crystal	case	theory	remark	result
SiCl₂OCH(CH₃)₂/C54-TiSi₂(111) (Si-terminated)	-	rev-vdW-DF2	this method missed its lab check	formation energy referenced to gas-phase CH₄, H₂O, SiH₄, HCl and H₂ -1.61 eV
the gas-phase reaction Zn(OMe)2 + H2O → Zn(OH)(OMe) + MeOH	-	transition-state theory on ωB97M(2)//PBE0-D3(BJ)	not checked against measurements; the saddle lies below the separated products; the reactants first form a complex; the barrier from the reactants' complex may be much higher	log10 of the rate per molecule in s⁻¹ at a co-reactant partial pressure of 100 Pa and 200 °C 4.5; log10 of the rate per molecule in s⁻¹ at a co-reactant partial pressure of 100 Pa and 300 °C 4.2; log10 of the rate per molecule in s⁻¹ at a co-reactant partial pressure of 100 Pa and 400 °C 4.0
baddeleyite-type hafnium oxide	Cr dopant on a Hf site, charge 0, spin 1, about C1 symmetry, nucleus: O with 1 Cr at 1.81 Å and 2 Hf at 2.21 to 2.23 Å, 1.81 Å from the atom with the most spin	r2SCAN on HSE06 geometries	-	integrated spin magnetization in the atom's Voronoi volume -0.050 electrons
Mo(110): BH₂OC(CH₃)(CHC(CH₃)(O))* -> BHOC(CH₃)(CHC(CH₃)(O))* + H*	-	harmonic transition-state theory on optB88-vdW//rev-vdW-DF2	the same calculation in rev-vdW-DF2 missed its lab check on barriers	log10 k_f(200 °C) in s⁻¹ 11.5; log10 k_f(300 °C) in s⁻¹ 11.9; log10 k_f(400 °C) in s⁻¹ 12.3; log10(k_rev/s⁻¹) at 300 °C, per site at unit coverages 9.0; log10 of the reaction probability per incident gas molecule at 300 °C 0.0
polar Pca2₁ HfO₂ containing Sr on 6.25% of cation sites together with compensating O-site vacancies on 3.12% of O sites	(111) film, +2% biaxial strain, one Hf₃₀Sr₂O₆₂ SQS	r²SCAN	not checked against measurements; the polar phase is strongly distorted	mean static dielectric constant at fixed strain 27.7; static relative permittivity ε_r along the film normal at constant strain 27.3; average high-frequency dielectric constant ε_∞ 4.57; static dielectric constant along the long a axis at fixed strain 21.8; static relative permittivity ε_r along the b axis at constant strain 27.2; static relative permittivity ε_r along the polar c-axis at constant strain 34.1
the reaction HCl* + O* → OH* + Cl* on Al/Ir-terminated IrAl(110)	-	r2SCAN+rVV10//rev-vdW-DF2	not checked against measurements	reaction energy for separately adsorbed reactants and products -1.14 eV
interfacial Co in the Mo(110)/Si₃N₄(0001) coincidence interface (beta polymorph of Si₃N₄)	substitutional on Mo (1.2 Å from the interface plane, one solute per 1.05 nm²), 15:2 commensurate cells, misorientation 19.5°, Si₃N₄ strains 3.6% and 1.5%	r²SCAN	not checked against measurements; an idealized interface, with no sites tried inside the Si3N4	impurity segregation energy with respect to the substitutional position in bulk Mo (negative = attractive) -1.20 eV
CH₂CO* → CH₂C* + O* on Co(0001)	-	r2SCAN+rVV10//rev-vdW-DF2	not checked against measurements	reaction energy for separately adsorbed reactants and products -0.65 eV
gas-phase dissociation SH(NEtMe) → S(NEtMe) + H	-	ωB97M-V//ωB97X-D3(BJ)	not checked against measurements	D_0 2.91 eV
a-InGaZnO₄ obtained at a quenching rate of 270 K ps⁻¹	Ga atom (bonded to 4 O; 3.40 Å from the defect) at interstitial H (charge +1; as a hydroxyl; nearest metals Ga at 2.5 Å, Zn at 2.5 Å, Ga at 2.7 Å, Ga at 3.4 Å and In at 3.4 Å)	r²SCAN	not checked against measurements; a learned potential made the glass; without the cell's charged background, about 0.2 eV higher per unit of positive charge; with the core hole its sign may differ	Ga 1s XPS binding energy shift (initial-state approximation) referenced to the mean of all Ga sites in the defect-free film 0.17 eV; initial-state ΔBE(Ga 1s) vs. the same atom without the defect 0.10 eV
gas-phase dissociation HiPr-amd⁺ → (CH3)2CHNHC(CH3)NC(CH3)2 + H⁺	parent molecule: N,N'-diisopropylacetamidine	ωB97M-V//ωB97X-D3(BJ)	not checked against measurements	dissociation energy at 0 K 9.55 eV
gas-phase ligand-exchange TS for SiBr₄ + Al(CH₃)₂Cl → SiBr₃Cl + Al(CH₃)₂Br	along the singlet reaction coordinate	ωB97X-D3(BJ)	-	absolute value of the imaginary frequency 57 cm^-1; Hirshfeld group charge Q of the atoms originating from the first reactant -0.03 e